Computed values

| crystal | system | method | remark | electron barrier height for polarization directed away from the interface [eV] | electron injection barrier at the electrode to which the polarization points [eV] | hole Schottky barrier height with polarization pointing away from the interface [eV] | hole Schottky barrier height with polarization pointing toward the interface [eV] |
|---|---|---|---|---|---|---|---|
| short-circuited Fe(001)/BaTiO3(001)/Fe(001) capacitor with a tetragonal P4mm film | 16 cation planes thick, ending in TiO2 below and BaO above, bcc Fe strained to fit the film, abrupt single-domain model, polarized away from the top interface | LDA on r2SCAN+rVV10 geometries | the same calculation in HSE06 missed its lab check; carriers spilled into the film in r2SCAN+rVV10, so barriers and fields reflect a pinned band edge, not the interface | -0.16 | -0.16 | 1.94 | 1.93 |
| short-circuited HfN(111)/wz-Al0.75Y0.25N(0001)/HfN(111) heterostructure with each electrode terminated by its Hf plane | 8 cation planes thick, ordered alloy with zigzag chains of the rarer cation, rock-salt HfN strained to fit the film, abrupt single-domain model | PBEsol on r2SCAN+rVV10 geometries | the same calculation in HSE06 missed its lab check | 0.36 | 0.83 | 2.38 | 1.91 |
| short-circuited capacitor of tetragonal P4mm PbZr0.5Ti0.5O3(001) with Ni-terminated NiAl(001) electrodes | 16 cation planes thick, ending in (Zr,Ti)O2 below and PbO above, ordered alloy, CsCl-type NiAl strained to fit the film, abrupt single-domain model, polarized away from the top interface | PBEsol on r2SCAN+rVV10 geometries | the same calculation in HSE06 missed its lab check; carriers spilled into the film in r2SCAN+rVV10, so barriers and fields reflect a pinned band edge, not the interface | 1.41 | -0.20 | 1.01 | 2.62 |
| polar o-phase (Pca21) Hf0.5Zr0.5O2 (001) layer between two grounded Si-terminated CoSi2 (001) contacts | 8 cation planes thick, ordered alloy, fluorite-type CoSi2 strained to fit the film, abrupt single-domain model, polarization counted from cubic fluorite, with 1/2 O added and 1/2 H added for each outermost cation at its top interface, polarized toward the top interface | RPBE on r2SCAN+rVV10 geometries | the same calculation in HSE06 missed its lab check; the electrode is strained by up to 5.1%; an electrode reconstructed; electrons in the film probably pin an interface's barrier | 1.23 | 0.32 | 2.90 | 3.80 |
| ferroelectric orthorhombic (Pca2_1) Hf0.5Zr0.5O2(111) sandwiched between short-circuited Ir(111) electrodes | 6 cation planes thick, ordered alloy, fcc Ir strained to fit the film, abrupt single-domain model, polarization counted from cubic fluorite, with 1/2 F added for each outermost cation at its top interface, polarized away from the top interface | LDA on r2SCAN+rVV10 geometries | the same calculation in HSE06 missed its lab check | 1.98 | 1.95 | 1.98 | 2.01 |
| wurtzite Ga0.67Sc0.33N(0001) capacitor with short-circuited Pd(111) electrodes | 8 cation planes thick, ordered alloy with zigzag chains of the rarer cation, fcc Pd strained to fit the film, abrupt single-domain model | spin-polarized r2SCAN+rVV10 on geometries relaxed without spin | the same calculation in HSE06 missed its lab check | 2.25 | 2.09 | 1.23 | 1.39 |
| a shorted capacitor of polar (Pca21) HfO2 (001) between Mo(110) electrodes | 8 cation planes thick, bcc Mo strained to fit the film, abrupt single-domain model, polarization counted from cubic fluorite, with 1/2 O removed for each outermost cation at its top interface, polarized away from the top interface | PBEsol with a finer k-mesh on r2SCAN+rVV10 geometries | the same calculation in HSE06 missed its lab check | 1.44 | 2.18 | 2.97 | 2.24 |
| shorted metal-ferroelectric-metal structure of Pca2_1 Hf0.5Zr0.5O2(001) with Ta-terminated TaN(111) as top and bottom electrodes | 8 cation planes thick, ordered alloy, rock-salt TaN strained to fit the film, abrupt single-domain model, polarization counted from cubic fluorite, with 1/2 O added and 1/2 H added for each outermost cation at its top interface, polarized toward the top interface | PBEsol with a finer k-mesh on r2SCAN+rVV10 geometries | the same calculation in HSE06 missed its lab check; an electrode reconstructed | 0.81 | 1.11 | 3.23 | 2.93 |